Computed values

1. ordered CdTe0.75S0.25 (Cm): LDA (remark: doubtful: the gap is so narrow that the bands may be inverted) reciprocal of the direction-averaged inverse hole effective mass 0.126 m0
2. O5SnW (I4mm): PBEsol (remark: doubtful) reciprocal of the direction-averaged inverse hole effective mass 1.558 m0
3. Bi2ClO4Y (P4/mmm): PBEsol reciprocal of the direction-averaged inverse hole effective mass 0.903 m0
4. Al3V3N8 (Pm): PBEsol reciprocal of the direction-averaged inverse hole effective mass 2.655 m0
5. CaSO4 (F-43m): PBE (remark: doubtful) reciprocal of the direction-averaged inverse hole effective mass 4.103 m0
6. HfPtSe4 (P2/m): r²SCAN+D3(BJ) reciprocal of the direction-averaged inverse hole effective mass 0.378 m0
7. ordered Ge0.25Si0.75O2 (C2), uniaxial strain ε = -1.5% along [010]: optB88-vdW reciprocal of the direction-averaged inverse hole effective mass 2.388 m0, strain-induced change in total energy 0.438 meV atom⁻¹, axial stress under uniaxial loading (tensile positive) -0.555 GPa
8. AgLiS (F-43m): LDA reciprocal of the direction-averaged inverse hole effective mass 0.242 m0, modulus of rigidity (Hill average) 23.98 GPa, E_Hill 64.51 GPa, elastic stiffness constant C11 98.36 GPa, elastic stiffness constant C12 54.78 GPa
9. Cd3O8Sc2Si (Cm): r2SCAN (remark: doubtful) reciprocal of the direction-averaged inverse hole effective mass 3.115 m0
10. La2ZrN2S2 (P-6m2): PBEsol (remark: doubtful: the gap is so narrow that the bands may be inverted) reciprocal of the direction-averaged inverse hole effective mass 0.187 m0
11. BiSb3Te6, 2D sheet, +1% equibiaxial in-plane strain: RPBE+D3 reciprocal of the direction-averaged inverse hole effective mass 0.531 m0
12. CuAu-ordered AlInAs2 (P-4m2): PBE reciprocal of the direction-averaged inverse hole effective mass 0.121 m0
13. IIn (Cmcm), uniaxial strain ε = +0.8% along [010]: PBEsol reciprocal of the direction-averaged inverse hole effective mass 0.192 m0, strain-induced change in total energy 0.226 meV atom⁻¹, axial stress under uniaxial loading (tensile positive) 0.265 GPa
14. ZrSn4S8Se2 (P3m1), +0.5% biaxial strain in the (0001) plane: r²SCAN+rVV10 reciprocal of the direction-averaged inverse hole effective mass 0.654 m0
15. OsSbS (P21/c), +3% uniaxial strain along [100]: LDA (remark: doubtful) reciprocal of the direction-averaged inverse hole effective mass 0.573 m0
16. GeN8Si2Sn3 (Pm), ε_biax = -0.75% in the (100) plane: r2SCAN (remark: doubtful) reciprocal of the direction-averaged inverse hole effective mass 1.577 m0